compound  system  functional  remark  binding energy (positive if bound) relative to a free NH2 radical (charge 0 before and after) [eV]  binding energy (positive if bound) relative to a free NH2 radical (Fermi level at the VBM of Si) [eV]  binding energy (positive if bound) relative to a free NH2 radical (Fermi level at mid-gap of Si) [eV]  binding energy (positive if bound) relative to a free NH2 radical (Fermi level at the CBM of Si) [eV]
Si dangling bond with N, N, O back bonds plus an extra NH₂, near the interface of Si₄O₅N₂ and Si(001)  4.1 Å into the amorphous Si4O5N2 from interface 1  DFT-HSE06  one site in one model; the site was built around H, so may be tight; a lower structure may be missing; the passivant also bonds to other atoms; not checked against measurements  2.77  2.77  2.77  2.77